{"formula": "amorphous InGaZnO_x (In/Ga/Zn molar ratio 2/3/1)", "case": "O atom (neighbours Ga at 1.83 Å (which has 4 O), Ga at 1.85 Å (4 O), In at 2.19 Å (6 O)), defect-free quenched configuration #1, spectral broadening 1 eV, measured ZnO peak used as the energy calibration standard", "xc": "r2SCAN with a full core hole", "remark": "not checked against measurements; a learned potential made the glass", "absorption cross-section at the only O K-edge peak [Mb]": 1.15}
{"formula": "amorphous Ga-Zn oxide (Ga:Zn = 1:1)", "case": "O atom (neighbours Ga at 1.99 Å (which has 5 O), Zn at 2.00 Å (6 O), Zn at 2.04 Å (4 O), Ga at 2.05 Å (5 O)), defect-free, quenched sample 4, 1 eV broadening, energy scale calibrated to ZnO's measured peak", "xc": "r2SCAN with a full core hole", "remark": "not checked against measurements; a learned potential made the glass", "O K-edge absorption cross section at the 1st of 2 peaks [Mb]": 0.97, "absolute height of the 2nd of 2 peaks in the oxygen K-edge absorption spectrum [Mb]": 1.02}
{"formula": "a-InGaZnO₄ (cooling rate 3 K/ps)", "case": "O atom (neighbours Ga at 1.85 Å (which has 4 O), Zn at 1.90 Å (4 O), Zn at 2.07 Å (5 O)), defect-free quenched configuration #5, spectral broadening 1 eV, measured ZnO peak used as the energy calibration standard", "xc": "LAK with a full core hole on r2SCAN geometries", "remark": "not checked against measurements; a learned potential made the glass", "O K-edge absorption cross section at the 1st of 3 peaks [Mb]": 1.38, "absolute height of the 2nd of 3 peaks in the oxygen K-edge absorption spectrum [Mb]": 0.53, "O K-edge XANES peak cross-section (peak 3 of 3) [Mb]": 0.45}
{"formula": "amorphous gallium-zinc oxide (5:1 Ga:Zn)", "case": "O atom (neighbours Ga at 1.82 Å (which has 4 O), Ga at 1.94 Å (5 O), Zn at 2.26 Å (6 O)), defect-free quenched configuration #5, spectral broadening 1 eV, measured ZnO peak used as the energy calibration standard", "xc": "r2SCAN with a full core hole", "remark": "not checked against measurements; a learned potential made the glass", "O K-edge absorption cross section at the 1st of 3 peaks [Mb]": 1.22, "absolute height of the 2nd of 3 peaks in the oxygen K-edge absorption spectrum [Mb]": 0.76, "O K-edge XANES peak cross-section (peak 3 of 3) [Mb]": 0.76}
{"formula": "amorphous In-Ga-Zn oxide (In:Ga:Zn = 3:2:1)", "case": "O atom (neighbours Ga at 1.89 Å (which has 4 O), In at 2.06 Å (5 O), In at 2.16 Å (6 O)), defect-free, quenched sample 8, 1 eV broadening, energy scale calibrated to ZnO's measured peak", "xc": "r2SCAN with a full core hole", "remark": "not checked against measurements; a learned potential made the glass", "O K-edge absorption cross section at the 1st of 3 peaks [Mb]": 0.89, "absolute height of the 2nd of 3 peaks in the oxygen K-edge absorption spectrum [Mb]": 0.93, "O K-edge XANES peak cross-section (peak 3 of 3) [Mb]": 0.80}
{"formula": "amorphous In-Zn oxide (In:Zn = 2:1)", "case": "O atom (neighbours Zn at 1.94 Å (which has 4 O), In at 2.15 Å (6 O), In at 2.19 Å (6 O), In at 2.42 Å (6 O)), defect-free, quenched sample 1, 1 eV broadening, energy scale calibrated to ZnO's measured peak", "xc": "LAK with a full core hole on r2SCAN geometries", "remark": "not checked against measurements; a learned potential made the glass", "O K-edge absorption cross section at the 1st of 3 peaks [Mb]": 1.16, "absolute height of the 2nd of 3 peaks in the oxygen K-edge absorption spectrum [Mb]": 0.84, "O K-edge XANES peak cross-section (peak 3 of 3) [Mb]": 0.34}
{"formula": "amorphous Ga-Zn oxide (Ga:Zn = 2:1)", "case": "O atom (neighbours Ga at 1.86 Å (which has 4 O), Zn at 1.98 Å (4 O), Zn at 2.00 Å (5 O)), defect-free, quenched sample 3, 1 eV broadening, energy scale calibrated to ZnO's measured peak", "xc": "r2SCAN with half a core hole", "remark": "not checked against measurements; a learned potential made the glass", "O K-edge absorption cross section at the 1st of 3 peaks [Mb]": 0.99, "absolute height of the 2nd of 3 peaks in the oxygen K-edge absorption spectrum [Mb]": 0.93, "O K-edge XANES peak cross-section (peak 3 of 3) [Mb]": 0.61}
{"formula": "amorphous indium-gallium oxide (2:1 In:Ga)", "case": "O atom (neighbours Ga at 1.89 Å (which has 6 O), In at 2.23 Å (6 O), In at 2.26 Å (6 O), In at 2.28 Å (4 O); 3.51 Å from the defect) at an O vacancy (charge 0; the missing O was bonded to 2 In and 2 Ga; nearest metals In at 1.7 Å, Ga at 1.7 Å, In at 2.1 Å, Ga at 2.9 Å and Ga at 3.6 Å), broadening width 1 eV, energies corrected to reproduce the experimental peak in ZnO", "xc": "r2SCAN with a full core hole", "remark": "not checked against measurements; a learned potential made the glass; includes a lasting rearrangement of the glass", "O K-edge absorption cross section at the 1st of 3 peaks [Mb]": 1.32, "absolute height of the 2nd of 3 peaks in the oxygen K-edge absorption spectrum [Mb]": 0.71, "O K-edge XANES peak cross-section (peak 3 of 3) [Mb]": 0.82}